First-principles data

## Cu$_2$ZnO$_2$ in C222
HSE06 hybrid DFT results
calculated direct band gap: 1.70 eV
ρ: 6.01 g/cm3
E$_{hull}$ (compound itself excluded from the hull): 193 meV/atom

## NaAlSiS$_4$ in I$\bar{4}$
HSE06 hybrid DFT results
calculated direct band gap: 5.14 eV